Formula; Symmetry; System; Functional; Remark; Result
wurtzite AlN with 8.33% Ca and 8.33% Ge on the cation sublattice; -; zero pressure, one Al40Ca4Ge4N48 SQS; r2SCAN+rVV10; -; piezoelectrically stiffened longitudinal sound velocity along the c axis 10.09 km/s
gas-phase dissociative ionization e⁻ + GeCl3(OMe) → GeCl3⁺ + OCH3 + 2 e⁻; -; -; PBE0-D3(BJ)//ωB97X-D3(BJ); not checked against measurements; thermochemical threshold Eth(0 K) 11.93 eV
mixed-dimer (2×4) reconstruction of clean GaP(001); -; "reaction In(CH3)3(g) → In(CH3)2* + CH3* (dissociative adsorption; In(CH3)2 goes to the P atom and CH3 to the Ga atom) at the two atoms of one dimer (bare Ga and bare P), 2.36 nm² surface cell"; ωB97M-V//r2SCAN+rVV10; not checked against measurements; reaction energy relative to the separated reactants -1.60 eV
interstitial hydrogen in amorphous indium gallium zinc oxide (In:Ga:Zn = 5:1:6); -; averaged across sites; HSE06 (relaxed in HSE06); "a learned potential made the glass; not checked against measurements; the RPA puts such levels lower in energy; some of its traps are shallow in r2SCAN, and may ionise in a larger cell"; "(+/-) CTL below the CBM -0.77 eV; (+1/-1) charge transition level below the conduction band minimum, after any downhill hop in each charge state -0.76 eV"
oxygen vacancy near the a-ZrO2/a-SiO2 interface; -; 1.2 Å into the amorphous ZrO2 from interface 1, total charge +1, reaction: H in the O vacancy → the vacancy + H on a nearby anion; HSE06; "one path at one site in one model; an end point may not be fully relaxed; more than one step, with one saddle converged; the products have a lower arrangement; not checked against measurements"; backward barrier 0.28 eV
otherwise H-covered 4H-SiC(0001) with bilayer steps; -; "reaction BH3(g) → BH2* + H* (dissociative adsorption; BH2 goes to the C atom and H to the Si atom) at an atom of a step's edge and the lower terrace's nearest (bare C and bare Si), 2.62 nm² cell"; rev-vdW-DF2//r2SCAN+rVV10; not checked against measurements; reaction energy relative to the separated reactants -3.84 eV
bare W(110); -; one impact of a neutral 15 eV Ar atom, incident along the normal, aimed at a point 0.1 Å from the middle of the widest gap between the top atoms, on a line that passes 1.57 Å from W at the top and 1.73 Å from W at the top, slab at 0 K, depths below the host's highest atom, negative above it; r2SCAN molecular dynamics; one trajectory, not a mean; "change in potential energy ΔU at t = 52.1 fs 10.95 eV; change in potential energy ΔU at t = 70.2 fs 4.38 eV; change in potential energy ΔU at t = 82.6 fs 4.80 eV; change in potential energy ΔU at t = 94.1 fs 5.74 eV; change in potential energy ΔU at t = 105.5 fs 5.89 eV; change in potential energy ΔU at t = 150.3 fs 5.80 eV"
clean TiN(100) surface; -; "surface Ti atom (bonded to 5 N, and to O of the adsorbate; 0.1 Å below the adsorbate-free surface's top heavy atom; one of 2 alike) beside intact adsorbed CF3COOH, θ = 0.86 nm⁻²"; RPBE ΔSCF on r2SCAN+rVV10 geometries; "its lab check passed, but had no case like this; its calibration, in a metal, may not carry over; at best metastable, as a reacted form is lower"; binding energy of the Ti 2p3/2 photoemission line (zero at the Fermi level, calibrated using one measured line) 454.80 eV
N on Se's site beside N on Se's site in the same plane in free-standing monolayer 2H-WSe2; -; -; HSE06; "a lower bound, as the guest's own compounds aren't counted; not checked against measurements"; "neutral defect formation energy (W-rich, N from N2 gas) 1.02 eV; neutral defect formation energy (Se-rich, N from N2 gas) 2.97 eV"
amorphous InGaZnO4 generated with a cooling rate of 270 K/ps; -; "O atom (bonded to 2 In and 1 Ga; 3.20 Å from the defect) at an O vacancy holding one H (charge +1; as H on metal; the missing O was bonded to 2 In, 1 Ga and 1 Zn; nearest metals In at 2.0 Å, Zn at 2.2 Å, In at 2.8 Å, Ga at 3.3 Å and Ga at 3.5 Å)"; r2SCAN; "such values missed their lab check; a learned potential made the glass; includes a lasting rearrangement of the glass"; "¹⁷O quadrupole coupling constant (C_Q) 5.68 MHz; quadrupolar asymmetry 0.21"
amorphous SiBCN with 8% H (modelled as Si28B24N54C8H10); -; reaction Si-N + H2 → Si-H + H-N of one molecule with one Si-N bond, mean over 3 typical bonds; PBE0-D3(BJ) on r2SCAN+rVV10 geometries; "the same calculation in r2SCAN+rVV10 missed its lab check on reaction energies; the glass is a bond-switching model; this glass's gap and easiest reactions may be those of defects; many such bonds gave no path; at some sites the attacked bond doesn't fully break"; reaction energy relative to the gas-phase molecule and the pristine glass (negative = exothermic) 1.23 eV
the Σ9 (111)/(-1-15)[1-10] asymmetric tilt grain boundary in fluorite NiSi2; -; -; RPBE; "not checked against measurements; a lower structure may exist"; W_sep 1.62 J m-2
amorphous In-Ga-Zn oxide (In:Ga:Zn = 4:2:3); -; "Ga atom (bonded to 4 O; to 5 O without the defect; 2.38 Å from the defect) at interstitial H (charge +1; as a hydroxyl; nearest metals Ga at 2.4 Å, Zn at 2.5 Å, In at 2.5 Å, Zn at 2.7 Å and In at 2.7 Å)"; r2SCAN; "not checked against measurements; a learned potential made the glass; without the cell's charged background, about 0.2 eV higher per unit of positive charge; with the core hole its sign may differ"; "Ga 1s binding energy shift in the initial-state approximation, relative to the Ga mean in the pristine film 0.05 eV; initial-state Ga 1s core-level binding energy shift relative to the same atom in the defect-free structure 0.04 eV"
aqueous conversion of [Ni(C6H6O7)(H2O)3] (octahedral, triplet, ligand bound by 1 alcohol OH and 2 carboxyl O, protonated at carboxyl O and coordinated alcohol O) to [Ni(C6H6O7)(H2O)4] (octahedral, triplet, ligand bound by 1 alcohol OH and 1 carboxyl O, protonated at carboxyl O and coordinated alcohol O); -; "balanced by liquid water; ligand, in any protonation state: citrate"; r2SCAN-D4/SMD//B3LYP-D4 with no outer waters; not checked against measurements; standard Gibbs energy change at 25 °C 15.9 kJ/mol
gaseous CoH(CO); -; name: carbonylhydridocobalt; CCSD(T)//ωB97X-D3(BJ); not checked against measurements; "IP_vert 8.72 eV; electron affinity at the fixed neutral geometry 0.99 eV; adiabatic EA 1.34 eV; first VDE of the corresponding monoanion 1.46 eV"
RuAl; Pm-3m; Mo migration by the vacancy mechanism, on Al's site, paired with a vacancy of Al; RPBE on r2SCAN geometries; "not checked against measurements; activation energies built on it missed their lab check"; "3D migration barrier 3.69 eV; highest saddle-point energy for solute jumps, relative to the most stable solute–vacancy pair 3.69 eV"
gaseous Ir(MeCp)(chd); -; name: (1,3-cyclohexadiene)(methylcyclopentadienyl)iridium; PBE0-D3(BJ)//ωB97X-D3(BJ); not checked against measurements; "IP_vert 7.06 eV; adiabatic ionization energy 6.58 eV"
gas-phase elimination of an atomic chlorine anion from HfCl(NH2)⁻ to leave Hf(NH2); -; -; ωB97M-V//ωB97X-D3(BJ); not checked against measurements; E_diss at 0 K 2.27 eV
Mo/Mo(110), single adatom at a close-packed step with alternating Mo and Bi edge atoms; -; -; RPBE; "the same calculation in r2SCAN+rVV10 missed its lab check on metal adatoms; the adatom is metastable, as it's lower once it enters or rearranges the surface; the added element's arrangement is assumed"; step-foot adsorption energy, E_ads = E(slab+atom) − E(slab) − E(atom) -4.798 eV
reaction H2O + Si(OH)2(CH2SiH3)2 → SiH3(CH3) + Si(OH)3(CH2SiH3) in aqueous solution; -; 1 mol dm⁻³ in pure water, undissociated forms, no explicit solvent; DLPNO-CCSD(T)/CBS//B3LYP-D4 plus ωB97M-V/SMD solvation; checked against only a few measurements; Gibbs free energy change for the reaction at 25 °C -97.0 kJ/mol
polar o-phase (Pca21) Hf0.5Zr0.5O2 (001) film with 8 layers of metal ions and vacuum on both sides; -; slab with 2 O replaced per side in a 26 Å² cell (2 F per replaced atom), c as the polar axis, Hf planes alternating with Zr planes, positive/negative faces defined as cut; LDA on r2SCAN+rVV10 geometries; not checked against measurements; energy of the parent bulk crystal relative to the bulk monoclinic (P21/c) phase 43.9 meV per cation
monoclinic ZrO2; P21/c; Si on Zr's site next to interstitial O, in its lowest form at each charge; DD-r2SCAN; not checked against measurements; "(0/2-) CTL above the VBM 2.67 eV; pressure coefficient of the (0/-2) transition level relative to the valence band maximum -7 meV/GPa; d[EC − ε(0/-2)]/dP 8 meV/GPa"
5-layer stack of BN in Ab Ba Ac Ba Ab stacking; -; stacking written from the bottom layer up, anion sites capitalized; r2SCAN+rVV10; not checked against measurements; "change in average atomic-site electrostatic potential from layer 4 to layer 5 (numbered from the bottom up) -27.0 mV; 2D electron density gained by layer 5 from layer 4 beneath it 0.15 ×10¹² cm⁻²"
V_O in a-In-Ga-O (In:Ga = 2:1); -; averaged across sites; HSE06 (relaxed in HSE06); "a learned potential made the glass; not checked against measurements"; Ea,min (single vacancy hop, q = +2) 0.54 eV
O(2×2)/Ru(0001) surface with hcp-site O at 1/4 ML coverage; -; "surface Ru atom (bonded to 9 Ru, and to O of the adsorbate; 1.2 Å below the adsorbate-free surface's top heavy atom; one of 3 alike) beside reacted RuO4 (split into O2Ru (on Ru) and 2 × O (on Ru)), θ = 0.99 nm⁻²"; r2SCAN ΔSCF on r2SCAN+rVV10 geometries; "its lab check passed, but had no case like this; other products may be lower"; "binding energy of the Ru 3d5/2 photoemission line (zero at the Fermi level, calibrated using one measured line) 279.97 eV; Ru 3d5/2 binding energy shift relative to the substrate peak -0.02 eV; Ru 3d5/2 XPS shift due to initial-state effects, measured from the substrate's own peak 0.08 eV; core-hole screening contribution to the Ru 3d5/2 BE shift relative to the substrate signal -0.10 eV"
gas-phase dissociation BBr3(OMe2) → BBr3 + Me2O; -; -; r2SCAN-D4//ωB97X-D3(BJ); not checked against measurements; bond dissociation energy at 0 K 0.49 eV
SnCl2(NSi2H6) + Cl channel of gas-phase SnCl3(NSi2H6) dissociation; -; -; ωB97M-V//ωB97X-D3(BJ); not checked against measurements; bond dissociation energy at 0 K 3.64 eV
reaction [CH3][N]1[Si]2[N]([CH3])[C]12[CH3]* → cyclo[C(CH3)(NCH3)N(CH3)Si]* on Ir(111); -; -; r2SCAN+rVV10//rev-vdW-DF2; not checked against measurements; reaction energy with each species adsorbed separately 0.39 eV
gas-phase reaction SiCl → Si + Cl; -; -; a collision-limit estimate on ωB97M-V//PBE0-D3(BJ); not checked against measurements; "common logarithm of an upper bound on the high-pressure-limit rate constant in s⁻¹ at 200 °C -32.9; common logarithm of an upper bound on the high-pressure-limit rate constant in s⁻¹ at 300 °C -24.6; common logarithm of an upper bound on the high-pressure-limit rate constant in s⁻¹ at 400 °C -18.7"
otherwise H-saturated Si(110); -; reaction Br* + H* → HBr(g) (recombinative desorption) at two bonded surface atoms (Si-Br and Si-H), 1.25 nm² surface cell; transition-state theory on RPBE//r2SCAN+rVV10; "r2SCAN+rVV10 missed its lab check on barriers; the products lie above the transition state; the saddle may be that of another motion"; "log₁₀ of the first-order rate constant for barrier crossing at 400 °C, in s⁻¹ -4.3; log₁₀ of the first-order rate constant for barrier crossing at 600 °C, in s⁻¹ -0.3; log₁₀ of the first-order rate constant for barrier crossing at 800 °C, in s⁻¹ 2.3; log₁₀ of the first-order rate constant for barrier crossing at 1000 °C, in s⁻¹ 4.1"
aniline adsorbed on fluorinated anatase TiO2(101), with 5.2 terminal F and 5.2 bridging F per nm²; -; 0.86 intact molecules per nm²; RPBE-D3//r2SCAN+rVV10; "not checked against measurements; its spin isn't that in which it was relaxed; the gap nearly closes, so it's sensitive to the cell and method"; energy of adsorption, negative when adsorption is favorable -0.93 eV
polar orthorhombic ZrO2 (space group 29) with cation-site Mg at 6.25% and compensating O vacancies on 3.12% of the O sublattice; -; (111) thin film under 0% biaxial strain, one quasirandom Zr30Mg2O62 supercell; r2SCAN; not checked against measurements; direction-averaged optical permittivity 4.87